First-principles data

Task: estimate the HSE06@PBE result for neutral antisite Hg on the Cd sublattice (Hg_Cd) (site 2 of 2) in HgCd₂S₃ in P3m1, No. 156 (cell size N_atoms = 24).
Answer: calculated max. energy gap near E_F 1.186 eV and calculated gap between the highest occupied and lowest unoccupied levels 1.186 eV

Q: What does r2SCAN+SOC give for the Zr₈La (001) surface in I4/mmm, No. 139 (film thickness 6.8 Å)?
A: The WF is 3.4 eV.

Task: estimate the HSE result for Bi₂Ag₃CuO₆ in Pc, No. 7.
Answer: enthalpy of formation -0.5 eV/atom

Task: estimate the r²SCAN result for the Ni₃CoRu₂ (11-20) surface in P3m1, No. 156 (film thickness 7.8 Å).
Answer: DOS within ~0.2 eV of E_F 1.076 states/eV per atom, spin polarization near E_F -44.80 % and highest spin moment of any atom 2.093 μ_B